{"compound": "CdI2-type HfS2", "system": "vanadium incorporated on the Hf sublattice", "method": "HSE06", "transition level above valence band (0/-1) [eV]": 0.42, "transition level below conduction band (0/-1) [eV]": 1.46, "transition level above valence band (-1/-2) [eV]": 1.76, "transition level below conduction band (-1/-2) [eV]": 0.12}
{"compound": "alpha-Al2O3", "system": "Cl-N pair (Cl(O)–N(O))", "method": "HSE06", "remark": "the host may rearrange around Cl_O–N_O(-2); at or just beyond a band edge in HSE06", "transition level above valence band (0/-2) [eV]": 8.14, "transition level below conduction band (0/-2) [eV]": -0.03}
{"compound": "NbInO4", "space_group": "#13", "system": "interstitial In (In(i))", "method": "r2SCAN with HSE06 band edges", "remark": "further charges may be stable", "transition level above valence band (+3/+1) [eV]": 3.81, "transition level below conduction band (+3/+1) [eV]": 0.99}
{"compound": "monoclinic ZrO2", "space_group": "P21/c", "system": "C on O's site next to Mg on Zr's site", "method": "HSE06", "transition level above valence band (-2/-4) [eV]": 3.72, "transition level below conduction band (-2/-4) [eV]": 1.48}
{"compound": "MgZn2Se3", "space_group": "Cc", "system": "interstitial Zn", "method": "HSE06", "remark": "further charges may be stable", "transition level above valence band (+2/0) [eV]": 2.18, "transition level below conduction band (+2/0) [eV]": 0.60}
{"compound": "ordered Hg0.25Cd0.75Cl2", "space_group": "#166", "system": "Hg-site vacancy (V(Hg))", "method": "HSE06", "transition level above valence band (+1/0) [eV]": 0.31, "transition level below conduction band (+1/0) [eV]": 3.47, "transition level above valence band (0/-2) [eV]": 1.46, "transition level below conduction band (0/-2) [eV]": 2.32}
{"compound": "WSeS", "space_group": "P-3m1", "system": "Se on W's site", "method": "HSE06", "transition level above valence band (0/-1) [eV]": 0.80, "transition level below conduction band (0/-1) [eV]": 0.59}
{"compound": "ilmenite-type TiZnO3", "space_group": "#148", "system": "F incorporated on the O sublattice (F(O))", "method": "r2SCAN with HSE06 band edges", "remark": "further charges may be stable", "transition level above valence band (+1/0) [eV]": 3.88, "transition level below conduction band (+1/0) [eV]": 0.89}
{"compound": "CuYOSe", "space_group": "#129", "system": "Mg incorporated on the Cu sublattice (Mg(Cu))", "method": "HSE06", "transition level above valence band (+1/-1) [eV]": 2.28, "transition level below conduction band (+1/-1) [eV]": 0.15}
{"compound": "WYN3", "space_group": "#15", "system": "Tm incorporated on the Y sublattice (Tm(Y)), site 4e at 0 0.09 0.25", "method": "r2SCAN with HSE06 band edges", "remark": "4f levels left out", "transition level above valence band (+1/0) [eV]": 0.01, "transition level below conduction band (+1/0) [eV]": 3.37}
{"compound": "monoclinic ScSr2SbO6", "system": "Sr on the Sc site (Sr(Sc))", "method": "HSE06", "remark": "further charges may be stable", "transition level above valence band (+1/0) [eV]": 0.20, "transition level below conduction band (+1/0) [eV]": 5.51, "transition level above valence band (0/-1) [eV]": 0.79, "transition level below conduction band (0/-1) [eV]": 4.92}
{"compound": "KSb", "space_group": "#14", "system": "Se incorporated on the Sb sublattice (Se(Sb)), site 4e at 0.32 0.6 0.29", "method": "HSE06", "transition level above valence band (+1/0) [eV]": 0.69, "transition level below conduction band (+1/0) [eV]": 0.54, "transition level above valence band (0/-1) [eV]": 0.80, "transition level below conduction band (0/-1) [eV]": 0.43}
{"compound": "Nb2OF8", "space_group": "P2/c", "system": "interstitial F", "method": "HSE06", "transition level above valence band (+1/0) [eV]": 1.83, "transition level below conduction band (+1/0) [eV]": 4.55, "transition level above valence band (0/-1) [eV]": 2.51, "transition level below conduction band (0/-1) [eV]": 3.86}
{"compound": "Mg6GeO8", "space_group": "#225", "system": "Li incorporated on the Mg sublattice (Li(Mg))", "method": "r2SCAN with HSE06 band edges", "remark": "further charges may be stable", "transition level above valence band (0/-1) [eV]": 1.67, "transition level below conduction band (0/-1) [eV]": 4.51}
{"compound": "ordered Hf0.5Zr0.5O2", "space_group": "#4", "system": "B incorporated on the Zr sublattice (B(Zr))", "method": "r2SCAN with HSE06 band edges", "transition level above valence band (0/-1) [eV]": 1.30, "transition level below conduction band (0/-1) [eV]": 4.41}
{"compound": "AlCdAgTe3", "space_group": "#8", "system": "Al-site vacancy (V(Al))", "method": "r2SCAN+rVV10 with HSE06 band edges", "remark": "further charges may be stable", "transition level above valence band (+1/-1) [eV]": 0.02, "transition level below conduction band (+1/-1) [eV]": 1.30, "transition level above valence band (-2/-3) [eV]": 0.93, "transition level below conduction band (-2/-3) [eV]": 0.40}